DFT results

Task: estimate the harmonic transition-state theory on r²SCAN+rVV10//rev-vdW-DF2 result for the reaction Si2H6* → 2 SiH3* on Si-terminated IrSi(011) (axes b < a < c) precovered with 2.5 CH2CHCH2 per nm² (1.57 nm² cell) (remark: the same calculation in rev-vdW-DF2 missed its lab check on clean surfaces' barriers; the path may rise further; only an estimate, as no saddle converged).
Answer: log10 kb (s⁻¹ per site, unit coverages) at 300 °C -17.6

Q: What does r2SCAN give for cleavage along a (100) plane doped with Rh at Mo sites in Mo (Im-3m, cubic) (Rh coverage 2.52 atoms nm⁻² or 1 per 4 primitive 1×1 cells, no net cell charge, cleavage through a 1.58 Å interlayer gap) (remark: not checked against measurements; r2SCAN probably overstates the clean faces' magnetism)?
A: The ideal work of separation to form two relaxed surfaces is 6.04 J m⁻².

Q: What does r²SCAN+rVV10 give for a single Ga adatom on Ru(0001)?
A: The nearest-neighbor Ru distance at the lowest-energy site is 2.48 Å, the Δz from the clean surface's topmost atom, at the most stable binding site is 1.88 Å, the Bader charge q in the most favorable site is 0.27 e and the abs(μ_spin) on the adatom (Hirshfeld, lowest site) is 0.00 Bohr magnetons.

Q: What does HSE06 on r²SCAN geometries give for an O atom (bonded to 3 Ga; 3.32 Å from the defect) at an O vacancy (charge 0; the missing O was bonded to 2 In and 2 Ga; nearest metals Ga at 1.0 Å, Ga at 2.2 Å, In at 2.2 Å, In at 2.8 Å and Ga at 3.2 Å) in amorphous In-Ga-O with In:Ga = 1:5 (remark: such values missed their lab check; a learned potential made the glass)?
A: The ¹⁷O QCC (C_Q) is 6.17 MHz.

Task: estimate the r²SCAN+rVV10 result for the etch step F2(g) → 2 F (each on 1 C) (F2 breaking its F-F bond) on bare diamond(100) with symmetric dimers (2×1) (A_cell = 1.01 nm²) (remark: not checked against measurements; no saddle was found; r2SCAN+rVV10's magnetism here may be an artefact).
Answer: forward barrier from the starting geometry of the path 0.00 eV

Q: What does DD-PBE0 on HSE06 geometries give for Ca on Al's site next to interstitial H in wurtzite AlN (P63mc) (charge +1, spin 1/2, about C1 symmetry, nucleus: N with 4 Al at 1.86 to 1.90 Å, 2.8 Å from the atom with the most spin)?
A: The isotropic part of the nitrogen-14 hyperfine tensor is 3.98 MHz, the dipolar hyperfine coupling T of ¹⁴N (A∥ = A_iso + 2T) is 3.38 MHz, the quadrupolar coupling constant CQ for nitrogen-14 is -0.10 MHz and the integrated spin magnetization in the atom's Voronoi volume is 0.059 electrons.

Task: estimate the harmonic transition-state theory on RPBE//rev-vdW-DF2 result for the cleavage of one Br atom from adsorbed SiBrI to form SiI* and Br* on the Sc/Si termination of ScSi(010) (axes chosen so that c < a < b) (remark: no saddle was found on the path; further bonds break past the saddle).
Answer: log10(kf/s⁻¹) at 200 °C 11.7, log10(kf/s⁻¹) at 300 °C 12.0, log10(kf/s⁻¹) at 400 °C 12.3 and log10 kb (s⁻¹ per site, unit coverages) at 300 °C -1.4

Task: estimate the r2SCAN result for Se substituting for P next to C substituting for P in ZB InP (charge 0, Cs symmetry, local vibrational mode: the 3rd highest of 3, mainly a stretch of In-C).
Answer: kinetic energy distribution (KED) fraction for the C atom in the defect 0.95, mode kinetic energy fraction on In at 2.24 Å from the defect's C 0.03 and displacement angle θ relative to ⟨111⟩ (defect C) 8 degrees